Simulation summary

[LDA] Sn2Cd2SeTe3 (space group I4/mmm): density of states within about 0.2 eV of the Fermi energy = 0.259 states/eV per atom
[HSE06] ordered Ge₀.₃₇₅Sn₀.₃₇₅Si₀.₂₅ (space group Cm, monoclinic), under biaxial strain of +1.5% in the (001) plane, other dimensions fixed: calculated minimum direct band gap = 0.623 eV, E(ε) − E(0) = 5.073 meV atom⁻¹, mean in-plane normal stress in the tension-positive convention = 2.119 GPa
[LDA] CoPt₂ (space group I4/mmm, tetragonal), (001) in-plane biaxial strain of -1%: calculated bandgap energy = 0.0 eV
[PBEsol] Ba₂CdO₃ (space group I4/mmm, tetragonal), lattice fixed to that of Sr₂CdO₃ (remark: doubtful): hole eff. mass (directional harmonic avg.) = 1.364 m₀